amorphous Si3N4, surface groups: 4.3 NH2/nm² + 4.3 NH/nm², reaction Ru(tmm)(CO)3 → Ru(tmm)(CO)2* + CO (Ru(tmm)(CO)3 = tricarbonyl(trimethylenemethane)ruthenium) at a full inhibitor layer of butyltrihydroxysilane (bound by Si(nBu)(OH)3 + NH2* → SiC4H11O3* + NH3; 3.4 per nm²), 1.16 nm² cell | rev-vdW-DF2//r2SCAN+rVV10 (remark: not checked against measurements; from a constrained structure, not a true saddle; its edge-sharing tetrahedra may be unusually reactive; one patch of a glass that a learned potential made; the slab has a lower form) | energy of the transition state with respect to the separated reactants: 4.21 eV | energy barrier with respect to the adsorbed state: 4.68 eV | transition-state destabilization by the inhibitor (positive if raised), inhibited minus uninhibited surface at their respective best sites: 3.23 eV
clean W(110), reaction Hf(NMe2)4 → Hf(NMe2)3* + NMe2* (Hf(NMe2)4 = tetrakis(dimethylamido)hafnium) at a full inhibitor layer of methanethiol (bound by MeSH → CH3S* + ½ H2; 8.1 per nm²), 1.48 nm² cell | rev-vdW-DF2//r2SCAN+rVV10 (remark: not checked against measurements; from a constrained structure, not a true saddle) | energy of the transition state with respect to the separated reactants: 4.76 eV | energy barrier with respect to the adsorbed state: 5.40 eV | transition-state destabilization by the inhibitor (positive if raised), inhibited minus uninhibited surface at their respective best sites: 7.76 eV
amorphous-phase Si2N2O, reaction Si-N + HF → Si-F + H-N of one molecule with one Si-N bond, lowest found in a search over such bonds | rev-vdW-DF2 on r2SCAN+rVV10 geometries (remark: barely checked against measurements; a learned potential made the glass; probably about 0.2 eV too low, to judge by coupled cluster on molecules; the molecule may have easier ways to react; the attacked bond doesn't fully break) | ETS (vs. free gas + empty glass): 0.09 eV
α-cristobalite SiO2(101) with 4.9 Q³ silanols per nm², reaction O-H* + MoO2Cl2 → O-MoO2Cl* + HCl at a full inhibitor layer of (dimethylamino)trimethylsilane (bound by SiMe3(NMe2) + H* → SiC3H9* + C2H7N; 2.5 per nm²), 1.63 nm² cell | HSE06-D3(BJ)//r2SCAN+rVV10 (remark: not checked against measurements) | energy of the transition state with respect to the separated reactants: 0.50 eV | energy barrier with respect to the adsorbed state: 1.04 eV | reaction energy from the separated reactants to the adsorbed products: -0.04 eV | reaction energy between isolated reactants and isolated products: -0.09 eV